* bare Co(0001) slab, surface Co atom (bonded to 9 Co, and to Cl of the adsorbate; 0.1 Å above the adsorbate-free surface's top heavy atom; one of 3 alike) beside reacted HCl (split into Cl (on Co) and H (on Co)), adsorbate coverage of 1.19 per nm²: r2SCAN ΔSCF on r2SCAN+rVV10 geometries (remark: other products may be lower; about the mean of a spin-split line) ΔEB(Co 2p3/2) relative to the substrate line -0.14 eV, initial-state term of ΔEB(Co 2p3/2) relative to the substrate line -0.17 eV, final-state (screening) contribution to the Co 2p3/2 binding energy shift from the substrate line 0.03 eV
* adsorbate-free Ag(111) surface, ordered monolayer of the thiol C6H6S (R-SH → RS* + ½ H2, R = phenyl): optB88-vdW on rev-vdW-DF2 geometries (remark: this kind of calculation missed its lab check; without the metal adatoms that real thiolates bind) packing density with the lowest energy per molecule among 3.47, 3.97 and 4.63 3.47 molecules/nm²
* gas-phase dissociative ionization e⁻ + TaCl2(OMe) → TaCl(OMe)⁺ + Cl + 2 e⁻: B2GP-PLYP-D3(BJ)//ωB97X-D3(BJ) (remark: not checked against measurements) thermochemical threshold at 0 K 11.88 eV
* amorphous phase of InGaZnO₄ (270 K/ps quench), O atom (bonded to 1 In, 1 Ga and 1 Zn; 2.83 Å from the defect) at interstitial H (charge -1; as H on metal; nearest metals Zn at 1.7 Å, In at 1.8 Å, Ga at 2.5 Å, Zn at 3.3 Å and Zn at 3.3 Å): LAK on r2SCAN geometries (remark: such values missed their lab check; a learned potential made the glass; usually not the lowest form at this charge) oxygen-17 quadrupolar coupling C_Q 4.81 MHz
* cubic Rh in Fm3̄m, Rh-site Ru at the energy barrier top for 1/6[112̄] shear on (111): r²SCAN (remark: not checked against measurements) E_seg at the site nearest the fault plane, negative for binding 0.067 eV, segregation energy at the lowest-energy site near the fault (negative = bound) -0.039 eV, Δγ per 1% of sites (dilute random solution estimate) 1.0 mJ/m²
* β-Si3N4 in P63/m, C on Si's site next to a vacancy of N, in its lowest form at each charge: DD-r2SCAN (remark: the supercell may bias an open shell's anisotropy; not checked against measurements) lowest eigenvalue of the elastic dipole tensor in charge state 0 (positive for lattice expansion) -25.5 eV, intermediate eigenvalue of the elastic dipole tensor in charge state 0 (positive for lattice expansion) -23.2 eV, largest principal value of the elastic dipole tensor in charge state 0 (positive for lattice expansion) -1.6 eV
* O₂_Se in free-standing monolayer 1T-HfSe₂: r2SCAN+rVV10 (remark: the same atoms are lower as another defect; an unsure charge correction; such values missed their lab check) (0/2+) level relative to the valence band maximum -0.53 eV, (0/2+) level's depth below the conduction band minimum 1.48 eV, (+2/0) charge transition level relative to the vacuum level -6.43 eV
* clean Si(111)-2×2 with adatoms, band of the Si-Si stretch of SiH2 bonded to C and Si (mixed with the motion of the slab's own bonds; one mode per cell) at the reacting site after the step SiH3CH3(g) → SiH2CH3* + H* (at an adatom and the nearest rest atom (bare Si and bare Si)), 1.5 nm² cell: r2SCAN+rVV10 (remark: not checked against measurements; this method's intensities are noisy on Si and Ge, and weak ones by twofold or more; the product may have lower forms) surface-normal component of the infrared intensity per cell 0.0 km/mol
* bare TiSi₂(001) in the C54 phase, reaction Ru(acac)2(CO)2 → Ru(acac)2(CO)* + CO* (with further changes of bonds; Ru(acac)2(CO)2 = bis(acetylacetonato)dicarbonylruthenium), 1.57 nm² supercell: r2SCAN+rVV10 (remark: this method missed its lab check on barriers; a lower path may exist; the slab has a lower form) ETS relative to the separated reactants -2.11 eV
* orthorhombic B4 Lu1 Ru1 in Pbam, r2SCAN-optimized geometry with lattice parameters c < a < b: r2SCAN with spin–orbit coupling + Boltzmann transport with a constant mean free path (remark: the same calculation in r2SCAN missed its lab check) nH(295 K) from the magnitude of the mean Hall coefficient 1.02 ×10²² cm⁻³, ratio of Hall mobility to mean free path (in nm) at 295 K 2.04 cm2/V·s
* 3C-SiC in F-43m, F on C's site, 3C polytype, charge +2, spin 1/2, about C3v symmetry, nucleus: C with 4 Si at 1.88 to 1.89 Å, 6.56 Å from the atom with the most spin, mean of 3 alike: PBEsol on HSE06 geometries (remark: probably depends on the cell's size) isotropic ¹³C hyperfine coupling constant 11.6 MHz, ¹³C anisotropic hyperfine parameter b (A∥ = a + 2b) 0.04 MHz, integrated spin magnetization in the atom's Voronoi volume 0.002 electrons
* cubic Al in Fm3̄m, B_i-O_i defect pair, 108-site cell, pair separation 4.42 Å, no common host neighbours, B with 6 and O with 4 Al neighbours: RPBE on rescaled r2SCAN geometries (remark: not checked against measurements; takes r2SCAN's k-mesh correction, which is too large for this functional) E_bind (> 0 attractive, < 0 repulsive) -0.026 eV
* hydroxylated m-HfO₂(1̄11) slab with 2.3 singly coordinated and 2.3 bridge-bonded OH groups per nm² of surface, C atom (in C8H8O2Ru; bonded to 2 H and 2 C; one of 2 alike) of the adsorbed product of the step Ru(chd)(CO)3 → Ru(chd)(CO)2* + CO (chd = 1,3-cyclohexadiene), adsorbate coverage of 0.76 per nm²: r2SCAN+rVV10 (remark: the product may have lower forms) shortest C–H bond length 1.09 Å, C-H bond length (max) 1.10 Å, shortest C–C bond length 1.52 Å, longest C-C bond distance 1.54 Å, height above the topmost non-hydrogen atom of the adsorbate-free surface 3.5 Å
* amorphous gallium zinc oxide with an atomic Ga:Zn ratio of 2:1, O atom (neighbours Ga at 1.79 Å (which has 4 O), Ga at 1.98 Å (5 O), Ga at 1.98 Å (5 O); 2.69 Å from the defect) at interstitial H (charge -1; as H on metal; nearest metals Ga at 1.7 Å, Ga at 1.8 Å, Ga at 3.2 Å, Ga at 3.3 Å and Ga at 3.6 Å): HSE06 ΔSCF on r2SCAN geometries (remark: not checked against measurements; a learned potential made the glass; usually not the lowest form at this charge; includes a lasting rearrangement of the glass; without the cell's charged background, about 0.2 eV higher per unit of positive charge) O 1s XPS binding energy shift vs. the mean over O atoms in the defect-free film 0.08 eV
* P substituting for Si at the (110) twin boundary in MnP-type NiSi, 1.47 solute atoms per nm²: GGA-PBEsol (remark: not checked against measurements) segregation energy from the same sort of site in bulk NiSi (negative if bound) at the most stable site -0.07 eV
* tetragonal Al3 Nb1 in I4/mmm, (211) surface, outer planes as cut: Nb/Al/Al/Al at depths of 0.0/0.4/0.8/1.3 Å, axes: 3.8 × 3.8 × 8.6 Å: rev-vdW-DF2 (remark: not checked against measurements) vacuum work function 3.86 eV
* C in Fd-3m, interstitial H next to interstitial H, in its lowest form at each charge: HSE lowest eigenvalue of the elastic dipole tensor in charge state 0 (positive for lattice expansion) 13.3 eV, intermediate eigenvalue of the elastic dipole tensor in charge state 0 (positive for lattice expansion) 13.3 eV, largest principal value of the elastic dipole tensor in charge state 0 (positive for lattice expansion) 39.7 eV
* gaseous SnCl3Br, name: bromotrichlorotin: binary-encounter-Bethe (BEB) theory on Hartree-Fock orbitals with an ωB97M-V threshold (remark: not checked against measurements) maximum total electron ionization cross section σ_max 15.7 Å², E(σ_max) for electron-impact ionization 68 eV
* the reaction CCHCHCC* → CHCC* + CHC* on Ru(10-15): optB88-vdW//rev-vdW-DF2 (remark: not checked against measurements) ΔrE for separately adsorbed species 0.00 eV
* unsupported (100) thin film of β-phase (C2/m) Ga₂O₃ with a thickness of 2 cation layers, pristine surface, indexed using lattice parameters 12.2, 3.0 and 5.8 Å: r2SCAN+rVV10 (remark: the same calculation in HSE06 missed its lab check; the k-mesh can miss a band edge) IP (bulk VBM, average of both sides) 7.40 eV
* the reaction IrO2* → IrO* + O* on Ir(111): harmonic transition-state theory on RPBE//rev-vdW-DF2 log10 kf(200 °C) in s⁻¹ 5.3, log10 kf(300 °C) in s⁻¹ 6.6, log10 kf(400 °C) in s⁻¹ 7.5, log10 of the reverse rate constant in s⁻¹ at 300 °C, per site at unit coverages 4.0
* CH4 adsorbed on W(110): r2SCAN+rVV10//rev-vdW-DF2 (remark: the same calculation in rev-vdW-DF2 missed its lab check) energy of adsorption (negative = exothermic) -0.15 eV
* gas-phase reaction NbCl5(PMe3) → NbCl5 + PMe3: PBE0-D3(BJ) (remark: not checked against measurements) ΔH_diss(298 K) of the bond 133.1 kJ mol⁻¹, ΔrS(298 K, 1 bar) 158 J/(mol K)
* reaction Ni(dmap)2(g) + 2/3 Si3H8(g) → NiSi2(s) + 2 CH3N(CH3)CH2C(CH3)O(g) + 11/3 H2(g), dmap: 1-dimethylamino-2-propoxide: ωB97M-V with measured sublimation enthalpies and rev-vdW-DF2's formation energy of the solid (remark: this method missed its lab check) ΔrH(298 K) -0.90 eV